Computed values

Calculations on strontium- and germanium-codoped wurtzite AlN, with 4.17% and 4.17% of cation sites occupied, respectively (zero stress, one Al₄₄Sr₂Ge₂N₄₈ special quasirandom structure (SQS)) with r²SCAN (remark: the same calculation in r2SCAN+rVV10 missed its lab check) yield a thickness-extensional coupling factor squared, k_t² of 6.0 %.
With GGA-PBEsol, we obtain for In-doped wurtzite GaN with In on 33.3% of cation sites ((0001) film, in-plane biaxial strain +2%, a single quasi-random Ga₃₂In₁₆N₄₈ configuration) (remark: not checked against measurements) a thickness-extensional coupling factor squared, k_t² of 4.2 %.
With r²SCAN, we obtain for Y-doped wurtzite Al₀.₇₅Sc₀.₂₅N with Y on 16.7% of cation sites (zero stress, one Al₂₈Sc₁₂Y₈N₄₈ special quasirandom structure (SQS)) (remark: the same calculation in r2SCAN+rVV10 missed its lab check) a thickness-extensional coupling factor squared, k_t² of 19.4 %.
Calculations on wurtzite AlN with Mg on 8.33% of the cation sites and Zr on 8.33% of the cation sites ((0001) film at 0% biaxial strain, one quasi-random Al40Mg4Zr4N48 cell) with r²SCAN (remark: the same calculation in r2SCAN+rVV10 missed its lab check) yield a thickness-extensional coupling factor squared, k_t² of 10.3 %.
With GGA-PBEsol, we obtain for Ca-doped wurtzite ZnO with Ca on 33.3% of cation sites (zero stress, one Zn₃₂Ca₁₆O₄₈ special quasirandom structure (SQS)) (remark: not checked against measurements) a thickness-extensional coupling factor squared, k_t² of 21.7 %.
Calculations on zinc- and silicon-codoped wurtzite AlN, with 8.33% and 8.33% of cation sites occupied, respectively ((0001) film, in-plane biaxial strain +2%, a single quasi-random Al₄₀Zn₄Si₄N₄₈ configuration) with r²SCAN (remark: the same calculation in r2SCAN+rVV10 missed its lab check) yield a thickness-extensional coupling factor squared, k_t² of 9.5 %.
With r2SCAN+rVV10, we obtain for magnesium- and titanium-codoped wurtzite AlN, with 8.33% and 8.33% of cation sites occupied, respectively (zero stress, one Al₄₀Mg₄Ti₄N₄₈ special quasirandom structure (SQS)) (remark: this method missed its lab check) a thickness-extensional coupling factor squared, k_t² of 10.0 %.
With DFT-LDA, we obtain for B-doped wurtzite Al₀.₆₇Sc₀.₃₃N with B on 8.33% of cation sites ((0001) film, in-plane biaxial strain +3%, a single quasi-random Al₂₈Sc₁₆B₄N₄₈ configuration) (remark: the same calculation in r2SCAN+rVV10 missed its lab check; functionals disagree widely) a thickness-extensional coupling factor squared, k_t² of 44.7 %.
Calculations on wurtzite AlN with Zn on 8.33% of the cation sites and Ti on 8.33% of the cation sites ((0001) film at +2% biaxial strain, one quasi-random Al40Zn4Ti4N48 cell) with DFT-LDA (remark: the same calculation in r2SCAN+rVV10 missed its lab check) yield a thickness-extensional coupling factor squared, k_t² of 17.3 %.
With GGA-PBEsol, we obtain for wurtzite Al₀.₆₇Sc₀.₃₃N with 4.17% Hf on the cation sublattice and 4.17% C on the anion sublattice (zero stress, one Al₃₀Sc₁₆Hf₂C₂N₄₆ special quasirandom structure (SQS)) (remark: the same calculation in r2SCAN+rVV10 missed its lab check) a thickness-extensional coupling factor squared, k_t² of 28.4 %.
With DFT-LDA, we obtain for Zn-doped wurtzite BeO with Zn on 4.17% of cation sites (zero stress, one Be₄₆Zn₂O₄₈ special quasirandom structure (SQS)) (remark: not checked against measurements) a thickness-extensional coupling factor squared, k_t² of 0.7 %.
Calculations on Sc-doped wurtzite AlN with Sc on 25% of cation sites ((0001) film, in-plane biaxial strain +2%, a single quasi-random Al₃₆Sc₁₂N₄₈ configuration) with r2SCAN+rVV10 (remark: this method missed its lab check) yield a thickness-extensional coupling factor squared, k_t² of 25.9 %.
Calculations on calcium- and zirconium-codoped wurtzite GaN, with 4.17% and 4.17% of cation sites occupied, respectively (zero stress, one Ga₄₄Ca₂Zr₂N₄₈ special quasirandom structure (SQS)) with DFT-LDA (remark: not checked against measurements) yield a thickness-extensional coupling factor squared, k_t² of 3.1 %.
Calculations on Zn-doped wurtzite BeO with Zn on 50% of cation sites (zero stress, one Be₂₄Zn₂₄O₄₈ special quasirandom structure (SQS)) with DFT-LDA (remark: not checked against measurements) yield a thickness-extensional coupling factor squared, k_t² of 4.9 %.
Calculations on magnesium- and tantalum-codoped wurtzite GaN, with 25% and 12.5% of cation sites occupied, respectively (zero stress, one Ga₃₀Mg₁₂Ta₆N₄₈ special quasirandom structure (SQS)) with r2SCAN+rVV10 (remark: not checked against measurements) yield a thickness-extensional coupling factor squared, k_t² of 5.4 %.
With HSE, we obtain for wurtzite GaN with Mg on 8.33% of the cation sites and Ge on 8.33% of the cation sites (stress-free, one quasi-random Ga40Mg4Ge4N48 cell) (remark: not checked against measurements) a thickness-extensional coupling factor squared, k_t² of 1.8 %.